Simulation summary

r2SCAN+rVV10 shifted to the HSE06 gap run on triclinic C₁₆H₁₁F₃N₂O₃ [P-1] finished: refractive index at 589 nm in a direction 49° from the a axis = 1.61, principal refractive index at 589 nm (36° from b) = 2.00, refractive index (589 nm, 21° from c) = 2.07
r²SCAN run on BaMgSi [Pnma] finished: average electron effective mass = 0.61 m_0
r²SCAN run on trigonal LuSnSbO₆ [P312] finished: electron density-of-states effective mass = 0.35 m_0, conduction-band effective DOS at 300 K = 5.2e+18 per cm³, CB1–CB2 separation = 3.26 eV, effective mass of a hole (m*_h) = 5.0 m_0, hole DOS effective mass = 18 m_0, effective valence band density of states (300 K) = 1.9e+21 per cm³
r²SCAN run on tetragonal TiV₂Ni [P4mm] finished: lightness (L*) = 80, CIE a* = 2, CIELAB b* = 3, CIELAB chroma C* = 4
HSE06 run on FrBH4 [F-43m] finished: calculated bandgap = 6.8 eV
r2SCAN shifted to the HSE06 gap run on monoclinic K₂PuO₂F₄ [C2/m] finished: direct absorption onset at α = 1 μm⁻¹ = 4.02 eV, calculated absorption edge offset above E_g = 0.08 eV, direct absorption onset at α = 10 μm⁻¹ = 6.19 eV, optical absorption coefficient for vertical transitions at a wavelength of 589 nm = 0.00 per μm, η_max of an ideal 0.5 μm thick solar cell (direct transitions only) = 0.0 %
r2SCAN+rVV10 run on AgCd2GaSe4 [Cm] finished: ∂E_g/∂p = 29.7 meV/GPa, calculated change in band gap per unit volumetric strain = -1.51 eV, calculated direct band gap deformation potential ∂E_g,dir/∂ln V = -1.51 eV, bulk modulus B = 50.9 GPa
r2SCAN+rVV10 run on cubic CdSnBi₂ [Fm-3m] finished: unscreened Drude plasma frequency ħω_p = 8.01 eV, lowest volume plasmon energy E_p = 11.56 eV, plasmonic quality factor −ε_1/ε_2 at 633 nm = 0.18, solar absorptance of an opaque sample = 22 %, daylight transmission at 10 nm thickness = 8 %, average imaginary part of the interband relative permittivity (800–2500 nm) = 47
r2SCAN with spin–orbit coupling run on tetragonal CaLaAlO₄ [I4mm] finished: SOC-induced valence-band spin splitting = 0.00 meV, conduction-band spin splitting Δ_c = 0.00 meV
r²SCAN run on orthorhombic YNi₅Ge₃ [Pnma] finished: atomic volume = 14 Å³/atom
r²SCAN run on tetragonal Tb₄Co₃Ga₁₆ [P4/mmm] finished: mean Bader basin volume V_Bader of Tb = 16.5 Å^3, mean Bader basin volume V_Bader of Co = 14.3 Å^3, mean Bader basin volume V_Bader of Ga = 17.8 Å^3
r²SCAN run on tetragonal BaY₄Al₅ [P4/mmm] finished: E_f = -0.4 eV per atom
r2SCAN+rVV10 run on triclinic C₃₂H₃₄N₄O₆ [P-1] finished: electron density-of-states effective mass = 4.1 m_0, conduction-band effective DOS at 300 K = 2.1e+20 per cm³, CB1–CB2 separation = 1.21 eV, effective mass of a hole (m*_h) = 23 m_0, hole DOS effective mass = 12 m_0, effective valence band density of states (300 K) = 1e+21 per cm³
r2SCAN+U+rVV10 run on monoclinic Pu₂VCl₈ [C2/m] finished: magnitude of the Pu spin magnetic moment with spin-orbit coupling = 4.52 Bohr magnetons, magnitude of the V spin magnetic moment with spin-orbit coupling = 2.49 Bohr magnetons, net spin moment μ_S from a spin-orbit calculation = 12.68 μB per formula unit
r2SCAN shifted to the HSE06 gap run on monoclinic KBC₃F₅ [P2₁/c] finished: refractive index in the long-wavelength limit = 1.56, high-frequency dielectric constant ε_∞ = 2.43, RI at 589 nm = 1.58, optical anisotropy Δn in the long-wavelength limit = 0.203, optical birefringence at 589 nm = 0.226, Abbe number (ν_d) = 32
r2SCAN+rVV10 run on YZnInTe3 [Pnma] finished: distance between the nearest zinc and tellurium atoms = 2.64 Å, distance between the nearest yttrium and tellurium atoms = 3.07 Å, distance between the nearest indium and tellurium atoms = 3.40 Å
r²SCAN run on tetragonal Ag₃NpF₈ [I4/mmm], 237Np Mössbauer spectroscopy finished: isomer shift at Np nuclei (NpAl₂ standard) = -14 mm/s
r2SCAN+U run on monoclinic SrTi₃(BO₃)₄ [C2] finished: E_f = -3.0 eV per atom
r²SCAN run on AgGaAl [P3m1] finished: E_f = 0.0 eV per atom
r²SCAN run on tetragonal Fe₂Co₂Ni₂GaAl [P-4m2] finished: resistivity–mean free path product along the worst axis = 11.3 ×10⁻¹⁶ Ω m², transport spin polarization P_t = 88 %
r²SCAN run on orthorhombic CaCdSnO₄ [Imma] finished: 4d orbital population per Cd atom (occupied states) = 9.9, occupied Cd 4d band center relative to the valence band maximum = -6.36 eV, 5s orbital population per Sn atom (occupied states) = 0.7, occupied Sn 5s band center relative to the valence band maximum = -6.17 eV, 5p orbital population per Sn atom (occupied states) = 0.9, occupied Sn 5p band center relative to the valence band maximum = -3.66 eV
r²SCAN run on HfCu12 [I4/mmm] finished: unscreened Drude plasma frequency ħω_p = 4.78 eV, minimum unscreened plasma energy over polarizations = 3.97 eV, lowest volume plasmon energy E_p = 12.11 eV, plasmonic quality factor −ε_1/ε_2 at 633 nm = 0.64, solar absorptance of an opaque sample = 27 %, daylight transmission at 10 nm thickness = 25 %
r²SCAN run on orthorhombic NbMo₁₄Al [Cmmm] finished: lightness (L*) = 81, CIE a* = 2, CIELAB b* = 2, CIELAB chroma C* = 3
r²SCAN run on hexagonal PdAg [P-6m2] finished: incompressibility = 142 GPa
r2SCAN+U run on orthorhombic BiCrNbO₆ [Cmm2] finished: average electron effective mass = 0.91 m_0
r2SCAN shifted to the HSE06 gap run on Ag3Sc3TiSe8 [R-3m] finished: calculated absorption edge offset above E_g = 0.18 eV, direct absorption onset at α = 10 μm⁻¹ = 1.76 eV, optical absorption coefficient for vertical transitions at a wavelength of 589 nm = 15 per μm, η_max of an ideal 0.5 μm thick solar cell (direct transitions only) = 27.9 %
r2SCAN+rVV10 run on BaCu2SnSe4 [Ama2] finished: Cu quadrupolar coupling constant C_Q (absolute value) = 9.51 MHz, highest pure quadrupole resonance frequency of copper = 4.93 MHz, electric field gradient (EFG) V_zz at tin nuclei = -3.77 ×10²¹ V/m², Sn-site field-gradient asymmetry parameter = 0.43
r²SCAN run on cubic TaFe₂Zn [Fm-3m] finished: atomic volume = 13 Å³/atom
r²SCAN run on orthorhombic SrCrZr₂N₄ [Cmcm] finished: Cr quadrupolar coupling constant C_Q (absolute value) = 10.7 MHz, highest pure quadrupole resonance frequency of chromium = 5.35 MHz, electric field gradient (EFG) V_zz at zirconium nuclei = 2.91 ×10²¹ V/m², Zr-site field-gradient asymmetry parameter = 0.57, Zr quadrupolar coupling constant C_Q (absolute value) = 12.4 MHz, highest pure quadrupole resonance frequency of zirconium = 3.52 MHz
r²SCAN run on trigonal Ca₂PdAu₆ [P-3m1] finished: E_f = -0.6 eV per atom
r²SCAN run on monoclinic La₄SnGe [P2₁/m] finished: largest sphere-integrated spin magnetisation = 0.23 Bohr magnetons
r²SCAN run on RbKTeO4 [Ama2] finished: 4p orbital population per Rb atom (occupied states) = 6.0, occupied Rb 4p band center relative to the valence band maximum = -8.32 eV, 3p orbital population per K atom (occupied states) = 6.0, occupied K 3p band center relative to the valence band maximum = -10.63 eV, 5s orbital population per Te atom (occupied states) = 0.7, occupied Te 5s band center relative to the valence band maximum = -7.43 eV